First-principles data

Crystal & Theory & ΔE relative to C2221 [meV atom⁻¹] \\
\hline
α-cristobalite silica & rigid-ion Morse (force field) & -5.05 \\